First-principles data

Within r2SCAN+rVV10, interstitial Cr inside the layer in free-standing monolayer 2H-WSe2 is found to have a preferred charge state when the Fermi level lies at the middle of the band gap of 0.00 e.
substitutional defect O_S in an unsupported 2H-MoS2 sheet one monolayer thick was studied in r2SCAN+rVV10, where its preferred charge state when the Fermi level lies at the middle of the band gap equals 0.00 e.
substitutional defect C_S in an unsupported 2H-WS2 sheet one monolayer thick was studied in dielectric-dependent range-separated hybrid r2SCAN, where its preferred charge state when the Fermi level lies at the middle of the band gap equals 0.00 e, its maximum stable defect charge q_max equals 0.00 e and its lowest accessible stable charge state q equals -1 e.
Within r2SCAN+rVV10, NH group replacing one S atom in a suspended 1T-HfS2 monolayer is found to have a preferred charge state when the Fermi level lies at the middle of the band gap of 0.00 e.
B on Se's site in free-standing monolayer InSe was studied in rev-vdW-DF2, where its preferred charge state when the Fermi level lies at the middle of the band gap equals 0.00 e.
Within r2SCAN+rVV10, an adatom of Hf on free-standing monolayer 1T-SnS2 is found to have a preferred charge state when the Fermi level lies at the middle of the band gap of 1 e.
vanadium on W's site in free-standing monolayer WSSe (Janus 2H) was studied in rev-vdW-DF2, where its preferred charge state when the Fermi level lies at the middle of the band gap equals -1 e.
Within HSE06 hybrid DFT, substrate-free 1L h-BN with one adsorbed Cu atom is found to have a preferred charge state when the Fermi level lies at the middle of the band gap of 0.00 e, a maximum stable defect charge q_max of 1 e and a lowest accessible stable charge state q of -1 e.
substitutional defect Br_Se in an unsupported 2H-MoSe2 sheet one monolayer thick was studied in rev-vdW-DF2, where its preferred charge state when the Fermi level lies at the middle of the band gap equals 1 e.
Within dielectric-dependent range-separated hybrid r2SCAN, the Hf_Mo-V_Te defect pair in a free-standing 2H-MoTe2 monolayer is found to have a preferred charge state when the Fermi level lies at the middle of the band gap of -1 e, a maximum stable defect charge q_max of 1 e and a lowest accessible stable charge state q of -2 e.
S_Se point defect in a free-standing Cairo-pentagonal PdSe2 monolayer was studied in rev-vdW-DF2, where its preferred charge state when the Fermi level lies at the middle of the band gap equals 0.00 e.
Within dielectric-dependent range-separated hybrid r2SCAN, free-standing single layer of 1T-ZrSe2 with one adsorbed gold atom is found to have a preferred charge state when the Fermi level lies at the middle of the band gap of 1 e, a maximum stable defect charge q_max of 1 e and a lowest accessible stable charge state q of -1 e.
substitutional S on the Sn site in a freestanding puckered SnS monolayer was studied in r2SCAN+rVV10, where its preferred charge state when the Fermi level lies at the middle of the band gap equals -2 e.
free-standing single layer of 1T-HfSe2 with one adsorbed hydrogen atom was studied in r2SCAN+rVV10, where its preferred charge state when the Fermi level lies at the middle of the band gap equals 1 e.
Within rev-vdW-DF2, an adatom of Li on free-standing monolayer 1T-PtSe2 is found to have a preferred charge state when the Fermi level lies at the middle of the band gap of 1 e.
the adsorbed Ti atom on suspended single-layer penta-PdS2 was studied in r2SCAN+rVV10, where its preferred charge state when the Fermi level lies at the middle of the band gap equals 0.00 e.